First-principles data

[optB88-vdW] Ca2AgZn4Ge3 (space group P-4m2), neutral Ge vacancy (4-fold site), 30-atom cell, from the pure elements (remark: doubtful: it includes the strain energy of another functional's geometry): formation energy = 1.10 eV
[r²SCAN+rVV10] YCuAl2 (space group C2/m, no. 12), neutral Y vacancy (V_Y) (20-fold site), 36-atom cell, chemical potentials of the pure elements: formation energy = 4.05 eV